Calculated properties

Mo6PtAl (Pm-3) (-1.5% uniaxial strain along [110]) was studied in EAM (force field), where its energy relative to the unstrained cell equals 2.884 meV/atom and its uniaxial stress, positive in tension equals -3.771 GPa.